{"compound": "TlPuS2", "space_group": "P6_3/mmc", "method": "r2SCAN+rVV10 shifted to the HSE06 gap", "refractive index perpendicular to the c axis at 589 nm": 2.79, "real part of the refractive index for E ∥ c at 589 nm": 2.54}
{"compound": "YAlGeO5", "space_group": "Pbam", "method": "r2SCAN shifted to the HSE06 gap", "n (E ∥ a, λ = 589 nm)": 1.85, "n (E ∥ b, λ = 589 nm)": 1.90, "real part of the refractive index for E ∥ c at 589 nm": 1.87}
{"compound": "Cs2RbMnF6", "space_group": "I4/m", "method": "r2SCAN+U shifted to the HSE06 gap", "refractive index perpendicular to the c axis at 589 nm": 1.53, "real part of the refractive index for E ∥ c at 589 nm": 1.49}
{"compound": "CuAu2F12", "space_group": "C2/c", "method": "r2SCAN shifted to the HSE06 gap", "RI at 589 nm (vibration direction 31° from a)": 1.89, "n (E ∥ b, λ = 589 nm)": 1.90, "n(589 nm) at 56° from c": 1.98}
{"compound": "K2MoAs2O9", "space_group": "P21/c", "method": "r2SCAN shifted to the HSE06 gap", "RI at 589 nm (vibration direction 51° from a)": 1.74, "n (E ∥ b, λ = 589 nm)": 1.78, "n(589 nm) at 25° from c": 1.88}
{"compound": "GaCr5S8", "space_group": "Cm", "method": "r2SCAN shifted to the HSE06 gap", "RI at 589 nm (vibration direction 12° from a)": 3.34, "n(589 nm) at 27° from c": 3.51, "n (E ∥ b, λ = 589 nm)": 3.64}
{"compound": "LiGaHfBr6", "space_group": "P-31c", "method": "r2SCAN+rVV10 shifted to the HSE06 gap", "refractive index perpendicular to the c axis at 589 nm": 2.20, "real part of the refractive index for E ∥ c at 589 nm": 2.24}
{"compound": "C13H18BrNO2S", "space_group": "P-1", "method": "r2SCAN+rVV10 shifted to the HSE06 gap", "index of refraction at 589 nm along a principal axis tilted 32° from b": 1.62, "RI at 589 nm (vibration direction 24° from a)": 1.78, "n(589 nm) at 13° from c": 1.81}
{"compound": "AgCuP2S6", "space_group": "C2/c", "method": "r2SCAN shifted to the HSE06 gap", "refractive index (589 nm, nearly ⊥ ab plane)": 2.80, "n (E ∥ b, λ = 589 nm)": 2.88, "RI at 589 nm (vibration direction 4° from a)": 2.91}
{"compound": "LiTl2AsBr6", "space_group": "R-3", "method": "r2SCAN+rVV10 shifted to the HSE06 gap", "refractive index perpendicular to the c axis at 589 nm": 2.48, "real part of the refractive index for E ∥ c at 589 nm": 2.47}
{"compound": "RbBi3O4I2", "space_group": "Amm2", "method": "r2SCAN shifted to the HSE06 gap + spin-orbit coupling", "n (E ∥ a, λ = 589 nm)": 2.77, "n (E ∥ b, λ = 589 nm)": 2.78, "real part of the refractive index for E ∥ c at 589 nm": 2.40}
{"compound": "Cs2LiNp3O12", "space_group": "R-3m", "method": "r2SCAN shifted to the HSE06 gap", "refractive index perpendicular to the c axis at 589 nm": 2.28, "real part of the refractive index for E ∥ c at 589 nm": 2.05}
{"compound": "Ga2Al2GeO8", "space_group": "C2/m", "method": "r2SCAN shifted to the HSE06 gap", "n(589 nm) nearly ⊥ bc": 1.76, "n(589 nm) at 7° from c": 1.77, "n (E ∥ b, λ = 589 nm)": 1.81}
{"compound": "Tl2MoBr6", "space_group": "I4/m", "method": "r2SCAN+U+rVV10 shifted to the HSE06 gap", "refractive index perpendicular to the c axis at 589 nm": 2.11, "real part of the refractive index for E ∥ c at 589 nm": 2.30}
{"compound": "KCo(SO4)2", "space_group": "P-1", "method": "r2SCAN+U shifted to the HSE06 gap", "RI at 589 nm (vibration direction 54° from a)": 1.77, "index of refraction at 589 nm along a principal axis tilted 44° from b": 1.87, "RI at 589 nm (vibration direction 37° from a)": 2.10}
{"compound": "LiRa3IrO6", "space_group": "C2/c", "method": "r2SCAN shifted to the HSE06 gap", "RI (λ = 589 nm, close to the ac-plane normal)": 2.26, "n(589 nm) at 27° from c": 2.20, "RI at 589 nm (vibration direction 32° from a)": 3.13}
{"compound": "YSiO2N", "space_group": "Cmcm", "method": "r2SCAN shifted to the HSE06 gap", "n (E ∥ a, λ = 589 nm)": 1.85, "n (E ∥ b, λ = 589 nm)": 1.85, "real part of the refractive index for E ∥ c at 589 nm": 1.94}
{"compound": "Yb2(C2O4)(HPO3)2·4H2O", "space_group": "P-1", "method": "r2SCAN shifted to the HSE06 gap", "index of refraction at 589 nm along a principal axis tilted 44° from b": 1.52, "index of refraction at 589 nm along a principal axis tilted 46° from b": 1.57, "n(589 nm) at 37° from c": 1.61}
{"compound": "KNaCoO3", "space_group": "C2/c", "method": "r2SCAN+U shifted to the HSE06 gap", "RI at 589 nm (vibration direction 27° from a)": 2.10, "n (E ∥ b, λ = 589 nm)": 2.30, "n(589 nm) at 18° from c": 2.59}
{"compound": "Mg14ZnCrO16", "space_group": "Pmmm", "method": "r2SCAN+U shifted to the HSE06 gap", "n (E ∥ a, λ = 589 nm)": 1.85, "n (E ∥ b, λ = 589 nm)": 1.73, "real part of the refractive index for E ∥ c at 589 nm": 1.76}
{"compound": "Ba3NbP3O", "space_group": "Pnma", "method": "r2SCAN+rVV10 shifted to the HSE06 gap", "n (E ∥ a, λ = 589 nm)": 2.88, "n (E ∥ b, λ = 589 nm)": 4.11, "real part of the refractive index for E ∥ c at 589 nm": 3.82}
{"compound": "AmSiF7", "space_group": "P2_1", "method": "r2SCAN shifted to the HSE06 gap", "RI at 589 nm (vibration direction 30° from a)": 1.47, "n (E ∥ b, λ = 589 nm)": 1.48, "n(589 nm) at 41° from c": 1.49}
{"compound": "ThCmO4", "space_group": "I4_1/amd", "method": "r2SCAN shifted to the HSE06 gap", "refractive index perpendicular to the c axis at 589 nm": 2.62, "real part of the refractive index for E ∥ c at 589 nm": 2.37}
{"compound": "CsPbLaO3", "space_group": "P2_1/m", "method": "r2SCAN+rVV10 shifted to the HSE06 gap", "RI at 589 nm (vibration direction 12° from a)": 2.08, "n(589 nm) at 12° from c": 2.18, "n (E ∥ b, λ = 589 nm)": 2.20}